Formula, Case, Theory, Remark, Result
amorphous ternary oxide containing indium and gallium in a mole ratio of 1 to 5, "O atom (bonded to 1 In and 2 Ga at 1.82 to 2.13 Å) (the 2nd highest in coupling of 3 such), quenched structure 8, no defects", HSE06 on r²SCAN geometries, such values missed their lab check; a learned potential made the glass, ¹⁷O quadrupole coupling C_Q (eQV_zz/h) 5.20 MHz
amorphous In-Ga-Zn oxide (In:Ga:Zn = 1:3:6), "O atom (bonded to 1 In and 3 Zn; 2.94 Å from the defect) at an O vacancy with one H 4.2 Å away (charge -1; as H on metal; the missing O was bonded to 1 Ga and 3 Zn; the metals nearest to the vacant site are Zn at 1.4 Å, Zn at 1.4 Å, Zn at 1.6 Å, Zn at 3.4 Å and Zn at 3.4 Å)", HSE06 on r²SCAN geometries, "such values missed their lab check; a learned potential made the glass; metals trap two of the electrons, and in HSE06 such forms are almost never as stable as charge +1", ¹⁷O quadrupole coupling C_Q (eQV_zz/h) -1.82 MHz
amorphous In-Ga oxide (In:Ga = 2:1), "O atom (bonded to 4 In at 2.13 to 2.24 Å), defect-free, quenched sample 7", r²SCAN, such values missed their lab check; a learned potential made the glass, ¹⁷O quadrupole coupling C_Q (eQV_zz/h) -1.06 MHz; η (EFG) 0.70
a-In–Ga–Zn–O with cation ratio In:Ga:Zn = 2:3:1, "O atom (bonded to 2 In, 1 Ga and 1 Zn; 3.05 Å from the defect) at interstitial H (charge +1; as a hydroxyl; nearest metals Ga at 2.5 Å, In at 2.7 Å, In at 2.9 Å, Zn at 3.1 Å and Ga at 3.1 Å)", HSE06 on r²SCAN geometries, such values missed their lab check; a learned potential made the glass, ¹⁷O quadrupole coupling C_Q (eQV_zz/h) 3.26 MHz
amorphous ternary oxide containing indium and zinc in a mole ratio of 2 to 1, "O atom (bonded to 3 In and 1 Zn; 3.30 Å from the defect) at an O vacancy holding one H (charge -1; as H on metal; the missing O was bonded to 3 In; nearest metals In at 1.8 Å, In at 2.1 Å, In at 2.7 Å, In at 3.5 Å and In at 3.6 Å)", HSE06 on r²SCAN geometries, "such values missed their lab check; a learned potential made the glass; it may ionize in a larger cell; metals trap two of the electrons, and in HSE06 such forms are almost never as stable as charge +1", ¹⁷O quadrupole coupling C_Q (eQV_zz/h) 1.99 MHz
amorphous ternary oxide containing indium and gallium in a mole ratio of 1 to 1, "O atom (bonded to 4 In; to 3 In without the defect; 3.91 Å from the defect) at an O vacancy (charge +2; the missing O was bonded to 4 In; nearest metals In at 2.1 Å, In at 2.2 Å, In at 2.2 Å, In at 2.2 Å and Ga at 3.4 Å)", r²SCAN, such values missed their lab check; a learned potential made the glass, ¹⁷O quadrupole coupling C_Q (eQV_zz/h) 2.36 MHz; η (EFG) 0.50
amorphous Ga-Zn oxide (Ga:Zn = 2:1), "O atom (bonded to 2 Ga and 1 Zn at 1.80 to 1.91 Å), defect-free, quenched sample 4", HSE06 on r²SCAN geometries, such values missed their lab check; a learned potential made the glass, ¹⁷O quadrupole coupling C_Q (eQV_zz/h) 4.89 MHz
a-In–Ga–Zn–O with cation ratio In:Ga:Zn = 2:1:2, "O atom (bonded to 2 In and 1 Zn; 3.11 Å from the defect) at interstitial H (charge -1; as H on metal; nearest metals Zn at 1.6 Å, Ga at 2.9 Å, In at 3.0 Å, Zn at 3.0 Å and In at 3.5 Å)", r²SCAN, such values missed their lab check; a learned potential made the glass; usually not the lowest form at this charge, ¹⁷O quadrupole coupling C_Q (eQV_zz/h) 6.10 MHz; η (EFG) 0.66
amorphous Ga-Zn oxide (Ga:Zn = 5:1), "O atom (bonded to 3 Ga; 2.36 Å from the defect) at an O vacancy (charge +2; the missing O was bonded to 3 Ga and 1 Zn; nearest metals Zn at 2.3 Å, Ga at 2.4 Å, Ga at 2.5 Å, Ga at 2.6 Å and Ga at 3.2 Å)", LAK on r²SCAN geometries, such values missed their lab check; a learned potential made the glass; includes a lasting rearrangement of the glass, ¹⁷O quadrupole coupling C_Q (eQV_zz/h) 4.62 MHz
a-In–Ga–Zn–O with cation ratio In:Ga:Zn = 3:2:1, "O atom (neighbours In at 2.04 Å (which has 6 O), In at 2.07 Å (5 O), In at 2.12 Å (6 O); 2.58 Å from the defect) at an O vacancy (charge 0; the missing O was bonded to 3 In and 1 Ga; nearest metals Ga at 1.6 Å, In at 2.0 Å, In at 2.6 Å, In at 2.6 Å and In at 3.6 Å)", LAK on r²SCAN geometries, such values missed their lab check; a learned potential made the glass, ¹⁷O quadrupole coupling C_Q (eQV_zz/h) 4.62 MHz; η (EFG) 0.12
amorphous In-Ga-Zn oxide (In:Ga:Zn = 2:1:3), "O atom (bonded to 3 In and 1 Zn at 1.98 to 2.36 Å), defect-free, quenched sample 4", HSE06 on r²SCAN geometries, such values missed their lab check; a learned potential made the glass, ¹⁷O quadrupole coupling C_Q (eQV_zz/h) -2.01 MHz
amorphous ternary oxide containing indium and zinc in a mole ratio of 1 to 5, "O atom (bonded to 4 Zn; 3.68 Å from the defect) at an O vacancy (charge +2; the missing O was bonded to 3 In and 1 Zn; nearest metals In at 2.3 Å, In at 2.4 Å, In at 2.7 Å, Zn at 2.8 Å and Zn at 3.2 Å)", LAK on r²SCAN geometries, such values missed their lab check; a learned potential made the glass, ¹⁷O quadrupole coupling C_Q (eQV_zz/h) -1.92 MHz
amorphous-phase Ga2O3, "O atom (bonded to 3 Ga; 3.62 Å from the defect) at interstitial H (charge +1; as a hydroxyl; nearest metals Ga at 2.4 Å, Ga at 2.4 Å, Ga at 2.5 Å, Ga at 2.5 Å and Ga at 2.6 Å)", LAK on r²SCAN geometries, such values missed their lab check; a learned potential made the glass, ¹⁷O quadrupole coupling C_Q (eQV_zz/h) 5.22 MHz
a-In–Ga–Zn–O with cation ratio In:Ga:Zn = 3:1:1, "O atom (bonded to 3 In and 1 Zn at 1.93 to 2.22 Å), quenched structure 5, no defects", HSE06 on r²SCAN geometries, such values missed their lab check; a learned potential made the glass, ¹⁷O quadrupole coupling C_Q (eQV_zz/h) -2.21 MHz
amorphous ternary oxide containing gallium and zinc in a mole ratio of 1 to 2, "O atom (bonded to 3 Zn; 3.14 Å from the defect) at an O vacancy holding two H (charge 0; as two H on metals; the missing O was bonded to 1 Ga and 3 Zn; nearest metals Zn at 2.0 Å, Ga at 2.2 Å, Zn at 2.3 Å, Zn at 2.3 Å and Ga at 3.3 Å)", LAK on r²SCAN geometries, such values missed their lab check; a learned potential made the glass, ¹⁷O quadrupole coupling C_Q (eQV_zz/h) 3.93 MHz
amorphous ternary oxide containing gallium and zinc in a mole ratio of 1 to 1, "O atom (bonded to 2 Ga and 1 Zn; 3.18 Å from the defect) at an O vacancy (charge 0; the missing O was bonded to 2 Ga and 1 Zn; nearest metals Ga at 1.7 Å, Zn at 1.9 Å, Ga at 2.9 Å, Ga at 3.0 Å and Ga at 3.6 Å)", r²SCAN, such values missed their lab check; a learned potential made the glass; includes a lasting rearrangement of the glass, ¹⁷O quadrupole coupling C_Q (eQV_zz/h) 4.50 MHz; η (EFG) 0.53
amorphous ternary oxide containing indium and gallium in a mole ratio of 1 to 2, "O atom (neighbours Ga at 1.90 Å (which has 3 O), Ga at 1.91 Å (5 O), In at 2.14 Å (6 O); 2.98 Å from the defect) at an O vacancy holding one H (charge -1; as H on metal; the missing O was bonded to 3 Ga; nearest metals Ga at 1.9 Å, Ga at 2.2 Å, Ga at 2.5 Å, Ga at 2.5 Å and Ga at 2.9 Å)", LAK on r²SCAN geometries, "such values missed their lab check; a learned potential made the glass; metals trap two of the electrons, and in HSE06 such forms are almost never as stable as charge +1; includes a lasting rearrangement of the glass", ¹⁷O quadrupole coupling C_Q (eQV_zz/h) 5.30 MHz; η (EFG) 0.29
amorphous In-Ga-Zn oxide (In:Ga:Zn = 1:4:1), "O atom (bonded to 1 In and 2 Ga; 3.25 Å from the defect) at an O vacancy (charge +2; the missing O was bonded to 2 In and 1 Ga; nearest metals In at 2.3 Å, Ga at 2.7 Å, In at 2.8 Å, Ga at 3.1 Å and Ga at 3.3 Å)", HSE06 on r²SCAN geometries, such values missed their lab check; a learned potential made the glass, ¹⁷O quadrupole coupling C_Q (eQV_zz/h) 5.39 MHz
amorphous In-Zn oxide (In:Zn = 5:1), "O atom (bonded to 3 In; 2.59 Å from the defect) at an O vacancy (charge +2; the missing O was bonded to 4 In; nearest metals In at 2.2 Å, In at 2.2 Å, In at 2.4 Å, In at 2.4 Å and In at 3.0 Å)", HSE06 on r²SCAN geometries, such values missed their lab check; a learned potential made the glass, ¹⁷O quadrupole coupling C_Q (eQV_zz/h) 5.30 MHz
a-InGaZnO4 (cooling rate 3 K/ps), "O atom (bonded to 3 In and 1 Ga; 2.87 Å from the defect) at an O vacancy (charge 0; the missing O was bonded to 1 In, 1 Ga and 1 Zn; nearest metals Zn at 1.5 Å, In at 1.6 Å, Ga at 2.6 Å, Ga at 3.3 Å and In at 3.7 Å)", LAK on r²SCAN geometries, such values missed their lab check; a learned potential made the glass, ¹⁷O quadrupole coupling C_Q (eQV_zz/h) 1.50 MHz